First-principles data

formula; symmetry; system; theory; result; experimental value
K2Pb2AsP; R3m; -; DFT-r2SCAN; reciprocal of the direction-averaged inverse hole effective mass 0.460 mₑ; -
face-centered cubic Rn; -; -; TASK; calculated band gap 8.47 eV; -
IrSeBr; Pmmn, no. 59; under an applied pressure of 1 GPa; rVV10; calculated band gap 0.00 eV; -
HgO; P3221; -; HSE06+D3; calculated band gap 2.68 eV; HgO (montroydite, Pnma): band gap = 1.9 eV
SmIn2O4Cl; P4/mmm, no. 123; keeping the SmBi2O4Cl lattice; DFT-r2SCAN; "DOS near E_F (about ±0.2 eV) 0.559 states/eV per atom; spin polarisation in the vicinity of the Fermi level 96.29 %; largest atomic spin magnetic moment 4.972 μB"; -
lead telluride (PbTe); P63/mmc, no. 194; -; DFT-HSE06; calculated minimum direct band gap 0.520 eV; PbTe (rocksalt, Fm-3m): smallest direct gap = 0.32 eV (300 K, direct)
Zr4TaN4; I4/m, no. 87; (001) in-plane biaxial strain of +3%; DFT-r2SCAN; V/N 13.6 A^3/atom; -
As4SO7; P-1, no. 2; under an applied pressure of 1.5 GPa; SOGGA; conduction-band effective mass 1.15 mₑ; -
SrLu2HfO6; R-3; on the lattice of SrLa2HfO6; HSE06+BSE; n_BSE(589 nm) 2.070; -
NbWSe5; P21/m, no. 11; (100) in-plane biaxial strain of +1.6%; r²SCAN+rVV10; "DOS near E_F (about ±0.4 eV) 0.183 states/eV per atom; strain energy per atom 4.827 meV atom⁻¹; direction-averaged in-plane stress σ_ip (positive for tension) 2.234 GPa"; -
Y2CoNi; P4/mmm, no. 123; -; DFT-HSE06; "transverse elastic wave velocity in the polycrystal 2.729 km/s; θ_D from the mean sound velocity 329.6 K"; -
ScPdCu3Ni; R3m, no. 160; (0001) in-plane biaxial strain of +1.5%; MS0; DOS near E_F (about ±0.2 eV) 0.446 states/eV per atom; -
HfZrS2Te2; -; sheet; DFT-r2SCAN; "a 3.811 Å; lattice constant b 6.599 Å; average nearest-neighbor distance 2.657 Å; separation of the outermost nuclei along the surface normal 3.753 Å; shortest S–neighbor distance in the first coordination shell 2.532 Å; longest center-to-vertex distance in the S coordination polyhedron 2.586 Å"; -
PrAgAl3; I4mm, no. 107; -; PBEsol+U; "DOS near E_F (about ±0.2 eV) 3.007 states/eV per atom; spin polarisation in the vicinity of the Fermi level 90.84 %; largest atomic spin magnetic moment 1.889 μB"; -
TcPt3O6; Cmmm, no. 65; (010) in-plane biaxial strain of -1.5%; PBEsol+DMFT; calculated band gap 0.00 eV; -
Si5Ge6C; P3m1, no. 156; +1.5% uniaxial deformation along [0001]; DFT-r2SCAN; "a 3.820 Å; unit-cell parameter c 19.07 Å; crystal density 4.054 g cm⁻³; average nearest-neighbor distance 2.303 Å; shortest C–neighbor distance in the first coordination shell 2.017 Å; longest center-to-vertex distance in the C coordination polyhedron 2.017 Å"; -